CaLu2ZrN4 (Cmmm) by r2SCAN => bulk modulus B 182 GPa
BaBi4O9 (#36) by r2SCAN => bulk modulus B 55 GPa
ZrFe3Ge2 (P63/mmc) by r2SCAN => bulk modulus B 134 GPa
Hf2Zr3N4 (C2/m) by r2SCAN => bulk modulus B 228 GPa
TiNb2Si6 (#21) by r2SCAN => bulk modulus B 173 GPa
Ba2WO3F4 (#9) by r²SCAN+rVV10 => bulk modulus B 71 GPa
Sc3SbTe2 (Cmcm) by r²SCAN+rVV10 => bulk modulus B 70 GPa
Hf2TaRu5B2 (P4/mbm) by r2SCAN => bulk modulus B 272 GPa